Crystal	Case	Method	Remark	Result
the reaction Mo(PF2)2* → Mo(PF2)* + PF2* on Mo(110)	-	harmonic transition-state theory on optB88-vdW//rev-vdW-DF2	the same calculation in rev-vdW-DF2 missed its lab check on barriers; only an estimate, as no saddle converged; a reactant or product has no intact minimum	log₁₀(k_−1/s⁻¹), reverse step, per site with θ = 1 for each reacting adsorbate, T = 300 °C 8.5
the reaction BHOC(CF3)(CHC(CF3)(O))* → BOC(CF3)(CHC(CF3)(O))* + H* on Rh(111)	-	harmonic transition-state theory on optB88-vdW//rev-vdW-DF2	the same calculation in rev-vdW-DF2 missed its lab check on barriers	log₁₀(k_−1/s⁻¹), reverse step, per site with θ = 1 for each reacting adsorbate, T = 300 °C 12.2
the reaction Ru(PhEt)(chd)* → Ru(cyclo[CH2CHCHCHCHCH])(PhEt)* + H* on Ru(10-15)	PhEt: ethylbenzene, chd: 1,3-cyclohexadiene	harmonic transition-state theory on rev-vdW-DF2	this method missed its lab check on barriers	log₁₀(k_−1/s⁻¹), reverse step, per site with θ = 1 for each reacting adsorbate, T = 300 °C 6.2; log₁₀ of the surface reaction probability per collision from the gas phase at 300 °C 0.0
loss of one H atom from adsorbed CH<sub>3</sub>CH to the surface, forming CH<sub>3</sub>C* and H*, on Si-terminated WSi<sub>2</sub>(112) in the tetragonal phase	-	harmonic transition-state theory on RPBE//rev-vdW-DF2	-	log₁₀(k_−1/s⁻¹), reverse step, per site with θ = 1 for each reacting adsorbate, T = 300 °C 3.5
SiBr<sub>2</sub>I* → SiBrI* + Br* on C49 TiSi<sub>2</sub>(021) (Si-terminated, a < c < b setting)	-	harmonic transition-state theory on RPBE//rev-vdW-DF2	the surface itself rearranges; the barrier may be far too high, as the path may not begin at the reactant's lowest pose	log₁₀(k_−1/s⁻¹), reverse step, per site with θ = 1 for each reacting adsorbate, T = 300 °C 2.7
the reaction SiI3OC(CH3)(CHC(CH3)(O))* → SiI2OC(CH3)(CHC(CH3)(O))* + I* on Ru/Si-terminated CsCl-type RuSi(110)	-	harmonic transition-state theory on optB88-vdW//rev-vdW-DF2	the same calculation in rev-vdW-DF2 missed its lab check on barriers; it probably has a faster way to split	log₁₀(k_−1/s⁻¹), reverse step, per site with θ = 1 for each reacting adsorbate, T = 300 °C -5.0; log₁₀ of the surface reaction probability per collision from the gas phase at 300 °C 0.0
the reaction cyclo[CH2CH2CH2CHCH]* → cyclo[CH2CH2CHCHCH]* + H* on Al-terminated Al3Ta(110)	-	harmonic transition-state theory on RPBE//rev-vdW-DF2	a lower minimum than the products' lies just after the saddle	log₁₀(k_−1/s⁻¹), reverse step, per site with θ = 1 for each reacting adsorbate, T = 300 °C 4.1
SiCl<sub>3</sub>CH<sub>3</sub>(ads) → CH<sub>3</sub>(ads) + SiCl<sub>3</sub>(ads) on HfSi(210) (Si termination, cell axes b < c < a)	-	harmonic transition-state theory on RPBE//rev-vdW-DF2	only an estimate, as no saddle converged	log₁₀(k_−1/s⁻¹), reverse step, per site with θ = 1 for each reacting adsorbate, T = 300 °C -1.5; log₁₀ of the surface reaction probability per collision from the gas phase at 300 °C -19.0
the reaction Al(CH3)2Cl2* + CoCl* → Al(CH3)Cl2* + Co(CH3)Cl* on Al/Co-terminated CoAl(110)	-	harmonic transition-state theory on r2SCAN+rVV10//rev-vdW-DF2	the same calculation in rev-vdW-DF2 missed its lab check on barriers; the energy of spin polarization is rev-vdW-DF2's; the slab's lower magnetic state isn't used; further bonds break past the saddle	log₁₀(k_−1/s⁻¹), reverse step, per site with θ = 1 for each reacting adsorbate, T = 300 °C 11.5
COH* → OH* + C* on Si-terminated TaSi<sub>2</sub>(10-12)	-	harmonic transition-state theory on RPBE//rev-vdW-DF2	the surface itself rearranges	log₁₀(k_−1/s⁻¹), reverse step, per site with θ = 1 for each reacting adsorbate, T = 300 °C -0.3
reaction Al(CH3)2(Cp)* → Al(CH3)2* + (Cp)* on Al-terminated Al3Ti(110)	-	harmonic transition-state theory on rev-vdW-DF2	this method missed its lab check on barriers; a reactant or product has no intact minimum	log₁₀(k_−1/s⁻¹), reverse step, per site with θ = 1 for each reacting adsorbate, T = 300 °C 4.4
the reaction SiCl3N(CH3)2* → SiCl2N(CH3)2* + Cl* on Si-terminated IrSi(011) (axes b < a < c)	-	harmonic transition-state theory on RPBE//rev-vdW-DF2	-	log₁₀(k_−1/s⁻¹), reverse step, per site with θ = 1 for each reacting adsorbate, T = 300 °C -7.6; log₁₀ of the surface reaction probability per collision from the gas phase at 300 °C -14.2
reaction Pt(CH3)(Cp)* → Pt(CH3)* + (Cp)* on Si-terminated PtSi(011) (axes b < a < c)	-	harmonic transition-state theory on optB88-vdW//rev-vdW-DF2	the same calculation in rev-vdW-DF2 missed its lab check on barriers	log₁₀(k_−1/s⁻¹), reverse step, per site with θ = 1 for each reacting adsorbate, T = 300 °C 7.3
loss of one I atom from adsorbed SiI<sub>4</sub> to the surface, forming SiI<sub>3</sub>* and I*, on Si-terminated MoSi<sub>2</sub>(112) in the tetragonal phase	-	harmonic transition-state theory on optB88-vdW//rev-vdW-DF2	the same calculation in rev-vdW-DF2 missed its lab check on barriers; the saddle is mainly another motion than the bond's breaking	log₁₀(k_−1/s⁻¹), reverse step, per site with θ = 1 for each reacting adsorbate, T = 300 °C 3.5; log₁₀ of the surface reaction probability per collision from the gas phase at 300 °C 0.0
reaction of adsorbed TiBr₄ with adsorbed AlCl₂ to give adsorbed AlBrCl₂ and adsorbed TiBr₃ on Al-terminated γ-TiAl(110)	-	harmonic transition-state theory on r2SCAN+rVV10//rev-vdW-DF2	the same calculation in rev-vdW-DF2 missed its lab check on barriers; the energy of spin polarization is rev-vdW-DF2's; the slab's lower magnetic state isn't used	log₁₀(k_−1/s⁻¹), reverse step, per site with θ = 1 for each reacting adsorbate, T = 300 °C 10.6
elementary step AlHCl2* + * → AlCl2* + H* on Ir(111)	-	harmonic transition-state theory on rev-vdW-DF2	this method missed its lab check on barriers	log₁₀(k_−1/s⁻¹), reverse step, per site with θ = 1 for each reacting adsorbate, T = 300 °C 12.6; log₁₀ of the surface reaction probability per collision from the gas phase at 300 °C 0.0